Crystal & Space group & Theory & Formation energy from the elements [eV/atom] \\
\hline
Re12Co12Al5 & I-43m & PBE & 0.00 \\
Fe2AsCl & P-6m2, hexagonal & PBEsol & 0.04 \\
RuNi3Sn4 & R3 & PBE & -0.07 \\
Sn2AsF & Pmn21 & rev-vdW-DF2 & -0.83 \\